We ran HSE06 on the (100) surface plane of RbSrCl2Br (No. 127) (11.4 Å thick film) and found that its surface energy is 0.22 J/m².